{"compound": "Co(CH2CHCH2)* → Co(CH2CHCH)* + H* on Co/Si-terminated CoSi(100)", "method": "RPBE//rev-vdW-DF2", "reaction barrier measured from the adsorbed reactant [eV]": 0.73}
{"compound": "CH3N(C)CHCHN(CH2)CH2 on Ni-terminated δ-Ni2Si(100), axes b < a < c", "method": "rev-vdW-DF2", "minimum bond length from adsorbed-species carbon to surface nickel [Å]": 1.88, "minimum bond length from adsorbed-species carbon to surface silicon [Å]": 2.07, "maximum C-N bond length within the adsorbate [Å]": 1.46, "internal C-C bond length of the adsorbate [Å]": 1.43}
{"compound": "gallium zinc oxide (amorphous, 1 Ga per 2 Zn)", "system": "H atom (of a hydroxyl; nearest O at 0.969 and 2.31 Å; its O has Ga at 1.92 Å (which has 4 O), Zn at 1.98 Å (4 O)) at interstitial H (charge -1; as a hydroxyl; nearest metals Ga at 2.3 Å, Zn at 2.4 Å, Ga at 2.7 Å, Ga at 2.8 Å and Zn at 2.9 Å)", "method": "HSE06 on r2SCAN geometries", "remark": "such values missed their lab check, which had only other elements; a learned potential made the glass; metals trap two of the electrons, and in HSE06 such forms are almost never as stable as charge +1", "²H C_Q [MHz]": 0.290, "quadrupolar asymmetry parameter η_Q": 0.05}
{"compound": "gaseous Se(SiH3)2", "system": "name: bis(silyl)selenium", "method": "PBE0-D3(BJ)//ωB97X-D3(BJ)", "remark": "not checked against measurements", "vertical IE [eV]": 9.06, "adiabatic IE [eV]": 8.74}
{"compound": "amorphous multicomponent oxide with In, Ga and Zn cations in a mole ratio of 5:1:3", "system": "O atom (bonded to 3 In and 1 Ga; 3.19 Å from the defect) at interstitial H (charge -1; as H on metal; nearest metals In at 1.8 Å, Ga at 2.0 Å, Ga at 2.6 Å, Zn at 2.8 Å and In at 3.4 Å)", "method": "LAK on r2SCAN geometries", "remark": "such values missed their lab check; a learned potential made the glass; usually not the lowest form at this charge", "¹⁷O quadrupole coupling constant (C_Q) [MHz]": -3.02}
{"compound": "gas-phase dissociative electron attachment e⁻ + Si(OMe)3(OtBu) → Si(OMe)2(OtBu) + OCH3⁻", "method": "PBE0-D3(BJ)//ωB97X-D3(BJ)", "remark": "not checked against measurements", "thermodynamic threshold energy at 0 K [eV]": 3.65}
{"compound": "Si", "system": "chlorine–antimony defect pair (Cl_{i}–Sb_{Si}), total magnetic moment 1 μB for q = +1 and 0 μB for q = 0, metastable configuration at q = 0", "method": "DD-r2SCAN", "remark": "one charge is never the lowest (negative U); the pair isn't bound at some charges; such values missed their lab check", "E(q = +1, R_eq of q = 0) − E(q = +1, R_eq of q = +1) [eV]": 0.28, "E(q = 0, R_eq of q = +1) − E(q = 0, R_eq of q = 0) [eV]": 0.24}
{"compound": "SiMe3(NHSiMe3) adsorbed on amorphous SiO2 with 2.1 OSiMe3 and 2.1 OH per nm²", "system": "coverage 0.69 × 10¹⁴ cm⁻², molecular state", "method": "r2SCAN+rVV10", "remark": "not checked against measurements; one small patch, and a learned potential made the glass; the surface is metastable, as it has a lower form", "electronic adsorption energy ΔE_ads, exothermic negative [eV]": -0.76}
{"compound": "gas-phase reaction MoI5 → MoI4 + I", "method": "ωB97M(2)//PBE0-D3(BJ)", "enthalpy of bond dissociation at 298 K [kJ mol⁻¹]": 83.3}
{"compound": "loss of one O atom from adsorbed COOH to the W(110) surface, leaving COH* and O*", "method": "rev-vdW-DF2", "r(O···C) of the scissile bond in the transition structure [Å]": 1.67, "TS imaginary mode frequency with a frozen slab (absolute value) [cm⁻¹]": 325, "Bader charge on the adsorbate in the transition state (net) [e]": -1.33, "zero-point energy correction to the forward activation energy [eV]": -0.08}
{"compound": "Ti2InN", "space_group": "P63/mmc", "system": "r2SCAN structure", "method": "DFT-PBEsol", "ρ₀λ product along a (constant mean free path approximation) [×10⁻¹⁶ Ω m²]": 19.9, "ρ₀λ product along c (constant mean free path approximation) [×10⁻¹⁶ Ω m²]": 14.9, "ρ_0λ from the directionally averaged conductivity in the constant-mean-free-path approximation [×10⁻¹⁶ Ω m²]": 17.9}
{"compound": "isolated Ta atom on substrate-free 1H-WS2 single layer with a same-side S vacancy pair on nearest-neighbour sites of the upper face", "method": "RPBE on r2SCAN+rVV10 geometries", "remark": "not checked against measurements; from below, a trap on the path costs more to leave; the highest hop lies on one face, not in the crossing; assumes that the spin changes freely", "activation energy for passing through the sheet from above, starting from the landing site [eV]": 4.29, "energy barrier for penetration through the sheet from below, measured from the landing site [eV]": 1.05}
{"compound": "the gas-phase dissociative electron attachment e⁻ + HSCH2CH2SH → HSCH2CH2S⁻ + H", "system": "parent molecule: 1,2-ethanedithiol", "method": "PBE0-D3(BJ)//ωB97X-D3(BJ)", "remark": "not checked against measurements", "thermodynamic threshold energy at 0 K [eV]": 1.30}
{"compound": "In2O3 (Ia-3) with Hf on 6.25% of the In sites (1.9×10²¹ cm⁻³)", "system": "periodic array of neutral dopants, site beside 6 O, at the undoped r2SCAN lattice, site symmetry 2, no spin-orbit coupling", "method": "HSE06 on r2SCAN geometries", "remark": "not checked against measurements; another form is close in energy, and other methods may prefer it", "relative band velocity at E_F (doped/undoped, with the dopant-array band-folding correction)": 0.99, "band-unfolding weight on the Fermi surface [%]": 96, "Hf character of the band at the Fermi surface [%]": 1.8, "replaced-atom character of the undoped band at the Fermi surface [%]": 3.2}
{"compound": "the gas-phase ligand exchange GaF3 + AlCl3 → GaClF2 + AlCl2F", "method": "r2SCAN-D4//ωB97X-D3(BJ)", "remark": "not checked against measurements", "ΔH of reaction at 298 K [kJ mol⁻¹]": -58.1}
{"compound": "the aqueous reaction SiF3(NH2) + H3PO4 → NH3 + SiF3(OP(O)(OH)2)", "system": "undissociated molecules at 1 mol/L in pure water, no explicit solvent", "method": "LC-ωPBE-D3(BJ)/SMD//B3LYP-D4", "remark": "checked against only a few measurements", "reaction free energy at 25 °C [kJ mol⁻¹]": -4.1}
{"compound": "loss of one H atom from adsorbed CH3CHCHC to the Rh(111) surface, leaving CH2CHCHC* and H*", "method": "harmonic transition-state theory on rev-vdW-DF2", "remark": "this method missed its lab check on barriers", "log10(k_f/s⁻¹) at 200 °C": 8.6, "log10(k_f/s⁻¹) at 300 °C": 9.3, "log10(k_f/s⁻¹) at 400 °C": 9.8, "300 °C reverse rate constant per site at unit coverages, log10(k/s⁻¹)": 5.9}
{"compound": "ZnGaInO4", "space_group": "P2/m, no. 10", "system": "scandium-for-gallium substitution (ScGa), net charge 0, row-wise ordering of Ga and Zn atoms", "method": "DFT (r2SCAN)", "remark": "such values missed their lab check", "oxygen 1s initial-state chemical shift in binding energy, referenced to the perfect lattice and averaged over the 3 atoms in the lower-valued of 2 distinct sets lying 2.0 Å from the centre of the defect [eV]": -0.25, "initial-state O 1s core-level binding energy shift relative to the pristine crystal for an atom 2.0 Å from the defect center (higher value of 2 inequivalent site types at that distance) [eV]": -0.18, "initial-state shift in O 1s core-electron binding energy (ΔCEBE) from its perfect-crystal value, for a single atom 2.2 Å from the defect center [eV]": -0.04, "O 1s core-electron binding energy shift ΔCEBE referenced to defect-free bulk (initial-state model, mean of 2 atoms at a distance of 4.0 Å from the defect centre) [eV]": -0.06}
{"compound": "wurtzite-structure AlN with 25% of its cation sites occupied by Lu", "system": "zero stress, single Al36Lu12N48 SQS, lowest-energy unconstrained switching path found, 48 f.u. reversed", "method": "DFT (LDA)", "remark": "not checked against measurements", "transition-state energy for polarization switching, relative to the initial polar state [meV per formula unit]": 74.1}
{"compound": "the gas-phase reaction Ir(C5Me5)(CO)2 → Ir(CO)2 + C5Me5", "method": "r2SCAN-D4//PBE0-D3(BJ)", "remark": "not checked against measurements; spin-orbit coupling is treated only roughly", "enthalpy of bond dissociation at 298 K [kJ mol⁻¹]": 377.4}
{"compound": "ordered In0.125Al0.875N", "space_group": "Cm, no. 8", "system": "cobalt interstitial (Co_{i}), alloy with an ordered atomic arrangement", "method": "r2SCAN with HSE06 band edges", "remark": "a lower state may be missing", "ZPL position for electron capture by a center of charge +2 [eV]": 2.92, "Franck–Condon shift for electron capture at charge +2 [eV]": 0.82, "luminescence band width at 300 K for capture of an electron by the defect with charge +2 [eV]": 0.58}
{"compound": "alpha-AlF3", "space_group": "R-3c, no. 167", "system": "ruthenium interstitial (Ru_{i})", "method": "r2SCAN with HSE06 band edges", "remark": "a lower state may be missing; less sure for a partly filled d or f shell; the host's gap may be too narrow", "(0/+) defect level above the top of the valence band [eV]": 8.01, "(0/+) defect level below the bottom of the conduction band [eV]": 2.50, "(−/0) defect level above the top of the valence band [eV]": 8.45, "(−/0) defect level below the bottom of the conduction band [eV]": 2.07, "(2−/−) defect level above the top of the valence band [eV]": 9.88, "(2−/−) defect level below the bottom of the conduction band [eV]": 0.64}
{"compound": "gas-phase ion-pair formation e⁻ + AsMe2(NHMe) → AsMe(NHMe)⁺ + CH3⁻ + e⁻", "method": "CCSD(T)//ωB97X-D3(BJ)", "remark": "not checked against measurements", "thermodynamic threshold energy at 0 K [eV]": 9.08}
{"compound": "C(CHCH)CHCHCHCH ring adsorbed on Al/Co-terminated CoAl(110)", "method": "optB88-vdW//rev-vdW-DF2", "remark": "the same calculation in rev-vdW-DF2 missed its lab check", "reaction energy of formation from gaseous CH4 and gaseous H2 [eV]": 6.75}
{"compound": "pristine TiN(100)", "system": "reaction [C6H3N3]H* + RuO4 → [C6H3N3]ORuO2(OH)* at a full inhibitor layer of benzotriazole (bound by benzotriazole → C6H4N3* + ½ H2; 5.0 per nm²), surface cell area 1.78 nm²", "method": "r2SCAN+rVV10", "remark": "not checked against measurements; from a constrained structure, not a true saddle; the true top may be higher", "TS energy relative to separated reactants [eV]": -0.09}
{"compound": "gaseous SbPhCl", "system": "name: chloro(phenyl)antimony", "method": "ωB97M-V//ωB97X-D3(BJ)", "remark": "not checked against measurements", "adiabatic IE [eV]": 7.44}
{"compound": "van der Waals stack of 3 MoS2 monolayers in an AbA–CaC–AbA arrangement", "system": "stacking written from the bottom layer up, anion sites capitalized, field-effect doping with two symmetric gates, 300 K electronic temperature, no relaxation upon doping, top vacuum referenced to bottom vacuum, both extrapolated to the midpoint between the two surface atomic planes", "method": "DFT (LDA)", "remark": "the same calculation in r2SCAN+rVV10 missed its lab check", "potential step at a hole density of 3×10¹³ cm⁻² [mV]": 0.0, "potential step at a hole density of 1×10¹³ cm⁻² [mV]": 0.0, "potential step at a hole density of 0.3×10¹³ cm⁻² [mV]": 0.0, "potential step ΔV at zero doping [mV]": 0.0, "potential step ΔV at 0.3×10¹³ cm⁻² electron doping [mV]": 0.0, "potential step ΔV at 1×10¹³ cm⁻² electron doping [mV]": 0.0}
{"compound": "cristobalite-like GeSe2", "space_group": "I-42d, no. 122", "system": "tantalum-for-germanium substitution (TaGe)", "method": "r2SCAN+rVV10", "remark": "the spin is unsure", "unpaired electron count at charge +1": 0.0, "unpaired electron count at charge 0": 1, "unpaired electron count at charge -1": 0.0, "unpaired electron count at charge -2": 1, "μ_Ta in the PAW sphere at defect charge state q = 0 [Bohr magnetons]": 0.50, "μ_Ta in the PAW sphere at defect charge state q = -2 [Bohr magnetons]": 0.46}
{"compound": "gaseous MoCl2(CO)", "system": "name: carbonyldichloromolybdenum", "method": "r2SCAN-D4//ωB97X-D3(BJ)", "remark": "not checked against measurements; a ground state's spin is unsure", "vertical IE [eV]": 8.57, "adiabatic IE [eV]": 8.14, "vertical first electron affinity [eV]": 2.15, "EA_adiab [eV]": 2.50}
{"compound": "isolated Ne⁰–Ta⁰ atom pair", "system": "lowest electronic state found, unrestricted calculation", "method": "scalar-relativistic Hartree-Fock", "remark": "unlike r2SCAN's", "net number of unpaired electrons at 1.1 Å": 3, "net number of unpaired electrons at 1.2 Å": 3, "net number of unpaired electrons at 1.8 Å": 5, "net number of unpaired electrons at 2 Å": 5, "net number of unpaired electrons at 2.2 Å": 5, "net number of unpaired electrons at 2.4 Å": 5}
{"compound": "dissociative (e,2e) reaction of gas-phase SF4Br leading to neutral SF4 and the Br⁺ ion", "method": "ωB97M-V//ωB97X-D3(BJ)", "remark": "not checked against measurements; a species has a lower, rearranged form; the neutral has a lower form", "thermodynamic threshold energy at 0 K [eV]": 10.83}
{"compound": "SiMe3(NHSiMe3) adsorbed on hydroxylated anatase TiO2(001), with 4.7 terminal OH per nm²", "system": "coverage 0.78 × 10¹⁴ cm⁻², molecular state", "method": "r2SCAN+rVV10", "remark": "the real surface's reconstruction is left out", "energy cost of deforming the surface to its adsorbed geometry [eV]": 0.19, "deformation energy of the adsorbate [eV]": 0.13, "E_int between the deformed adsorbate and surface [eV]": -1.31, "change in nonlocal dispersion energy on adsorption [eV]": -0.48}